crystal	case	functional	remark	core-level Al 2p3/2 binding-energy shift (relative to the substrate's own line) [eV]
bare alpha-Al₂O₃ (0001)	surface Al atom (bonded to 3 O, and to Cl of the adsorbate; 0.5 Å above the adsorbate-free surface's top heavy atom) beside reacted SiH3Cl (split into SiH3 (on O) and Cl (on Al)), coverage 0.73 per nm²	PBEsol ΔSCF on r2SCAN+rVV10 geometries	its lab check passed, but had no case like this; other products may be lower	-0.73
bare RuAl(110)	surface Al atom (bonded to 6 Ru and 3 Al, and to S of the adsorbate; level with the adsorbate-free surface's top heavy atom) beside adsorbed atomic S, coverage 1.00 per nm²	PBEsol ΔSCF on r2SCAN+rVV10 geometries	its lab check passed, but had no case like this	0.56